HSE06 hybrid DFT predicts that Mg-vacancy-assisted migration of Mg-site Li in magnesium oxide (MgO) (path: the lowest for long-range travel, charge -3) (remark: the pair may not be bound; not checked against measurements) has a barrier height for migration of 1.40 eV.

PBEsol on r2SCAN geometries predicts that Al migration by the vacancy mechanism in HfB2 [P6/mmm] (on Hf's site, paired with a vacancy of Hf) (remark: not checked against measurements; an upper bound; a lower path may be missing; activation energies built on it missed their lab check) has a migration energy in the (001) plane of 5.57 eV, an upper bound on the migration barrier for three-dimensional diffusion of 9.08 eV and a peak energy of the highest impurity–vacancy exchange step, measured from the most strongly bound impurity–vacancy pair of 1.23 eV.